Calculated properties

Compound & Space group & Case & Method & Remark & Result \\
\hline
Al2SeS & P3m1 & As substituting for S (site 2 of 4), 1 in 12 & r2SCAN+D3(BJ) & doubtful & net spin moment of the cell 1 μB \\
Na$_{3}$BiSe$_{4}$ & I$\bar{4}$3m & neutral vacant Bi site (Va$_{Bi}$), periodic cell with 32 atoms & WC & doubtful & net spin moment of the cell 0.252 μB; largest spin moment on one atom 0.018 μB \\
LiZnP & F-43m & neutral P-on-Zn antisite, 24-atom cell & PW91 & doubtful & net spin moment of the cell 0.332 μB; largest spin moment on one atom 0.050 μB \\
MgZn$_{3}$O$_{4}$ & P3m1 & neutral vacant Zn site (Va$_{Zn}$) (site 4 of 6), periodic cell with 48 atoms & PBEsol & doubtful: the moment doesn't fit the electron count, so bands are partly filled on this k-mesh & net spin moment of the cell 1.604 μB; largest spin moment on one atom 0.272 μB \\
AlS & - & Sn substituting for Al in a sheet, 1 in 18 & r2SCAN+D3(BJ) & doubtful & net spin moment of the cell 0.500 μB; largest spin moment on one atom 0.041 μB \\
CdZn$_{6}$O$_{7}$ & C2/m & neutral vacant Zn site (Va$_{Zn}$) (site 2 of 3), periodic cell with 42 atoms & vdW-DF-cx & doubtful: the moment doesn't fit the electron count, so bands are partly filled on this k-mesh & net spin moment of the cell 1.752 μB; largest spin moment on one atom 0.120 μB \\
Mg2STe & P3m1 & neutral Mg interstitial, 32-atom cell & LDA & doubtful & net spin moment of the cell 0.218 μB; largest spin moment on one atom 0.149 μB \\
Ba$_{4}$Ti$_{2}$PtO$_{10}$ & Cmce & vanadium atom occupying a Ti lattice site, on 1 of 4 sublattice sites & PBE & - & net spin moment of the cell 1 μB \\